{"compound": "Cd2Hg2S5TeZn2", "space_group": "P1", "method": "LDA", "directionally averaged hole effective mass (harmonic mean) [m₀]": 0.196}
{"compound": "CFFrO3Pb", "space_group": "P-6m2", "method": "r²SCAN", "directionally averaged hole effective mass (harmonic mean) [m₀]": 0.899}
{"compound": "In2N2Sr", "space_group": "P63/mmc", "method": "r2SCAN+D3(BJ)+SOC", "directionally averaged hole effective mass (harmonic mean) [m₀]": 0.224}
{"compound": "CaClNSr", "space_group": "R3m", "method": "revTPSS", "remark": "doubtful", "directionally averaged hole effective mass (harmonic mean) [m₀]": 2.624}